C13H10N4S5 in C2, at 2 GPa by PET-OMat-S+D3(BJ) (machine-learned potential) → lowest optical phonon at the zone centre (negative if imaginary) -35.34 cm⁻¹
C12H10Cl2ZnN2O4 in P-1 by rVV10 → lowest optical phonon at the zone centre (negative if imaginary) 27.32 cm⁻¹
FeGa2Al6 in P-62m by HSE06 → lowest optical phonon at the zone centre (negative if imaginary) 86.46 cm⁻¹
In2Ga4SeS5 in Cm by SevenNet-l3i5+D3(BJ) (machine-learned potential) → lowest optical phonon at the zone centre (negative if imaginary) 43.90 cm⁻¹
CaAg2AlSe4 in I222 by PET-OMat-S (machine-learned potential) → lowest optical phonon at the zone centre (negative if imaginary) 41.63 cm⁻¹
CaCrCoC2 in I-4m2 by PBEsol → lowest optical phonon at the zone centre (negative if imaginary) 124.3 cm⁻¹
Hf6MoCu in Pmmm by PBEsol → lowest optical phonon at the zone centre (negative if imaginary) 68.07 cm⁻¹
TiAu3 in Pm-3m by HISS → lowest optical phonon at the zone centre (negative if imaginary) 77.42 cm⁻¹
KTiTe2 in R3m by PBEsol → lowest optical phonon at the zone centre (negative if imaginary) 93.12 cm⁻¹
CoFe7B4 in Amm2 by PET-OMat-S (machine-learned potential) → lowest optical phonon at the zone centre (negative if imaginary) 124.2 cm⁻¹
Ta4MgC2As in P-6m2 by PBEsol → lowest optical phonon at the zone centre (negative if imaginary) 67.46 cm⁻¹
EuCu in P6_3/mmc by PBEsol → lowest optical phonon at the zone centre (negative if imaginary) 21.26 cm⁻¹
NbAg8 in I4/mmm by SevenNet-0 (machine-learned potential) → lowest optical phonon at the zone centre (negative if imaginary) 76.44 cm⁻¹
Al3NiPt in P3m1 by PBEsol → lowest optical phonon at the zone centre (negative if imaginary) 149.9 cm⁻¹
VCoGe in P63mc by r²SCAN → lowest optical phonon at the zone centre (negative if imaginary) 128.6 cm⁻¹
K2LiCrH6 in P-3m1 by PBEsol → lowest optical phonon at the zone centre (negative if imaginary) 73.10 cm⁻¹
CdInAsTe in R3m by r²SCAN → lowest optical phonon at the zone centre (negative if imaginary) 34.71 cm⁻¹
MnFe5Pt6 in Cmmm by SevenNet-0 (machine-learned potential) (remark: not the ground state) → lowest optical phonon at the zone centre (negative if imaginary) -60.72 cm⁻¹
W5Al2C3 in R-3m by SevenNet-l3i5 (machine-learned potential) → lowest optical phonon at the zone centre (negative if imaginary) 12.05 cm⁻¹
Ti2Al3Ru3 in R-3m by PET-OMat-S (machine-learned potential) → lowest optical phonon at the zone centre (negative if imaginary) 102.7 cm⁻¹
TaRh in Pnma by PBEsol → lowest optical phonon at the zone centre (negative if imaginary) -47.19 cm⁻¹
MoCo4Cu in I422 by PET-OMat-S (machine-learned potential) → lowest optical phonon at the zone centre (negative if imaginary) -88.63 cm⁻¹
Ga4SnSe8 in R3m by PET-MAD-S 1.6 (machine-learned potential) → lowest optical phonon at the zone centre (negative if imaginary) 29.67 cm⁻¹
K2TaNbO6 in Cm, +1% uniaxial strain along [001] by r²SCAN → lowest optical phonon at the zone centre (negative if imaginary) 71.91 cm⁻¹, mean electronic relative permittivity 4.857, long-wavelength refractive index (mean over directions) 2.204; vs experiment: KTa0.5Nb0.5O3 (alloy): refractive index = 2.275 (film, at 488 nm)
MnIr2Al4 in R-3m by HSE06 → lowest optical phonon at the zone centre (negative if imaginary) 86.43 cm⁻¹
Fe2Co5 in Immm by MACE-MPA-0 (machine-learned potential) → lowest optical phonon at the zone centre (negative if imaginary) 75.87 cm⁻¹
FeMn2TiO6 in R3 by PBEsol → lowest optical phonon at the zone centre (negative if imaginary) 168.0 cm⁻¹
Ta2W2Co in I4/mmm by PET-OMat-S (machine-learned potential) (remark: not the ground state) → lowest optical phonon at the zone centre (negative if imaginary) 82.70 cm⁻¹
Sn5Pb3Si2 in Imm2 by PET-MAD-S 1.6 (machine-learned potential) → lowest optical phonon at the zone centre (negative if imaginary) 21.08 cm⁻¹
InF3 in R-3c, +1.5% biaxial strain in the (0001) plane by PBEsol → lowest optical phonon at the zone centre (negative if imaginary) 104.1 cm⁻¹, mean electronic relative permittivity 2.318, long-wavelength refractive index (mean over directions) 1.523, birefringence (extraordinary less ordinary index) 0.012; vs experiment: unstrained InF3 (R-3c): refractive index = 1.453 (at 589 nm)
BaLuTe2Cl in P4/mmm by PBEsol → lowest optical phonon at the zone centre (negative if imaginary) -26.70 cm⁻¹
SrMgZnSi2 in P4_2/mmc by PET-OMat-S (machine-learned potential) → lowest optical phonon at the zone centre (negative if imaginary) 72.19 cm⁻¹